CoNi3Al2 (#99), Zn-on-Al substitution (ZnAl) (next to 4 Co and 4 Ni), 1 out of 8; PBEsol; unit-cell parameter a 2.785 Å; c 8.677 Å; average distance from the dopant site to its 8 nearest neighbors 2.464 Å; atomic volume change ΔΩ/Ω_0 0.316 %
RuBi2O6 (#12), Si-on-Bi substitution (SiBi) (8-fold site), 1 out of 8; r²SCAN; unit-cell parameter a 16.18 Å; lattice parameter b 3.763 Å; c 8.191 Å; atomic volume change ΔΩ/Ω_0 2.982 %
Cu4TiTe4 (I-42m); r²SCAN; unit-cell parameter a 5.956 Å; c 12.06 Å
TiPt3Si6 (#156); r²SCAN; unit-cell parameter a 3.819 Å; c 12.75 Å